DFT results

amorphous form of InGaZnO4, O atom (bonded to 1 In, 1 Ga and 1 Zn; 2.94 Å from the defect) at an O vacancy (charge +2; the missing O was bonded to 2 In, 1 Ga and 1 Zn; nearest metals In at 2.3 Å, In at 2.3 Å, Zn at 2.5 Å, Ga at 2.9 Å and Ga at 3.2 Å)
functional: HSE06 on r2SCAN geometries
remark: such values missed their lab check; a learned potential made the glass
C_Q(¹⁷O): 4.26 MHz